Within DFT (PBEsol), rhombohedral Bi6O8Se [R-3] (remark: doubtful) is found to have a hole mass (harmonic mean over directions) of 1.942 m_e.
Within rev-vdW-DF2, monoclinic Ge4Se3Te [Pm] (+1.6% strain along the [010] axis, no transverse cell relaxation) (remark: doubtful) is found to have an electron effective mass of 0.21 electron masses.
Within BLYP, Mg6Si2NF [Fm-3m] (-1.6% biaxial strain in the (111) plane) is found to have an energy relative to the unstrained cell of 3.604 meV/atom and a mean in-plane stress, positive in tension of -2.142 GPa.
Within SevenNet-0 (machine-learned potential), orthorhombic Ti2CaSrO6 [Pmn21] is found to have a formation energy of -3.18 eV per atom.
Within PBEsol+D3, monoclinic SbTeSe3 [P21/m] is found to have a theoretical band gap of 0.00 eV.
Within r²SCAN+rVV10, monoclinic ZnMgLi2Na2Te4 [Cm] (uniaxial strain ε = +2.4% along [010]) is found to have a volume of 27.0 Å³ per atom.
Within HSE06 hybrid DFT, stannite HgCu2SiTe4 (at 3 GPa) is found to have a volume of 26.8 Å³ per atom.
monoclinic C2H6Mg [P21/c] was studied in HSE06+D3, where its density equals 1.208 g/cm³, its mean distance to the nearest neighbour equals 1.216 Å, its lattice constant a equals 6.760 Å, its lattice constant b equals 7.456 Å, its lattice constant c equals 6.525 Å and its β of the conventional cell equals 114.7 °.